First-principles data

Ga<sub>11</sub>Si<sub>36</sub>BC<sub>36</sub>N<sub>12</sub> (Cm) | HSE06 | bandgap calculated with spin–orbit coupling (SOC): 3.63 eV
scandium gallium niobium oxide (ScGa<sub>7</sub>Nb<sub>8</sub>O<sub>32</sub>) (Cm) | r2SCANh | bandgap calculated with spin–orbit coupling (SOC): 4.89 eV | ρ<sub>calc</sub>: 4.95 g/cm³ | formation energy ΔE<sub>cp</sub> relative to the most competing phases: 8 meV/atom
Sr16LaSc31O64 (Cm) | HSE06 | bandgap calculated with spin–orbit coupling (SOC): 4.46 eV
Zn16Ti16O47Se (P1) | r2SCANh | bandgap calculated with spin–orbit coupling (SOC): 3.03 eV | ρ<sub>calc</sub>: 5.27 g/cm³ | formation energy ΔE<sub>cp</sub> relative to the most competing phases: 81 meV/atom